formula & case & theory & remark & mean O 1s ΔBE (initial state, same atoms, defective minus defect-free) [eV] \\
\hline
amorphous Ga2O3 & 13 non-hydroxyl O atoms (those within 4 Å of the defect) at interstitial H (charge -1; as a hydroxyl; nearest metals Ga at 2.0 Å, Ga at 2.5 Å, Ga at 2.5 Å, Ga at 3.1 Å and Ga at 3.7 Å) & r2SCAN meta-GGA & not checked against measurements; a learned potential made the glass; metals trap two of the electrons, and in HSE06 such forms are almost never as stable as charge +1; without the cell's charged background, about 0.2 eV higher per unit of positive charge & -0.24 \\